Calculated properties

r2SCAN-D4/SMD//B3LYP-D4 with no outer waters and a literature proton hydration energy gives the aqueous half-reaction [VOF2(HF)2(H2O)]⁺ + e⁻ ⇌ [VF4(H2O)2] (remark: the same calculation in ωB97M-V/SMD missed its lab check; the method's mean absolute error on like measurements is 0.26 V) a standard reduction potential vs SHE of 2.37 V.
LC-ωPBE-D3(BJ)/SMD//B3LYP-D4 with no outer waters and a literature proton hydration energy gives the aqueous half-reaction [Co(C6H5O7)(H2O)3] + e⁻ ⇌ [Co(C6H5O7)(H2O)3]⁻ (ligand, in any protonation state: citrate) (remark: the same calculation in ωB97M-V/SMD missed its lab check; the method's mean absolute error on like measurements is 0.44 V) a standard reduction potential vs SHE of 1.24 V.
ωB97M-V/SMD//B3LYP-D4 with no outer waters and a literature proton hydration energy predicts that the aqueous half-reaction [CeCl(H2O)7]³⁺ + e⁻ ⇌ [CeCl(H2O)7]²⁺ (remark: this method missed its lab check; the method's mean absolute error on like measurements is 0.49 V) has a standard reduction potential vs SHE of 2.68 V.
ωB97M-V/SMD//B3LYP-D4 with 12 explicit outer waters predicts that the aqueous half-reaction [MoF3(OH)2(H2O)]⁻ + H⁺ + e⁻ ⇌ [MoF3(OH)(H2O)2]⁻ (remark: the method's mean absolute error on like measurements is 0.19 V) has a standard reduction potential vs SHE of 0.30 V.